WSnO4 [Pnna] | r2SCAN+rVV10 | formation enthalpy: -2.07 eV atom⁻¹; vs experiment: WSnO4 (phase not stated): formation enthalpy = -1163 kJ/mol (298 K)
ZnMg3S4 [Pmn21], NM calculation | r2SCAN | formation enthalpy: -1.48 eV atom⁻¹
Ti2CrF9 [Cm] | r2SCAN+U | formation enthalpy: -3.46 eV atom⁻¹
Pd7B3 [P63mc] | r2SCAN | bulk elastic modulus: 189 GPa